Compound	System	Theory	Ground-state Bader charge of C [e]	Bader charge of C with the core hole (hole charge included) [e]	Bader electron gain ΔN of the adsorbate in response to core ionization (overestimates the transferred charge)
hydroxyl-terminated α-Al<sub>2</sub>O<sub>3</sub>(0001) at a bridging OH coverage of 15.3 nm⁻²	C atom (bonded to N and 3 C) of intact adsorbed Ta(NtBu)(NMe2)3, adsorbate coverage of 0.73 per nm²	r2SCAN on r2SCAN+rVV10 geometries	0.47	-0.66	0.09